Simulation summary

Calculations on Au4SnSb (space group P4mm) with r²SCAN yield an average volume per atom of 20.8 A^3/atom.